Computed values

Ba<sub>2</sub>Ag<sub>2</sub>AsSb (#187), silicon-for-arsenic substitution (Si<sub>As</sub>), 1/4 substitution | r2SCAN+SOC | substitution energy: 1.79 eV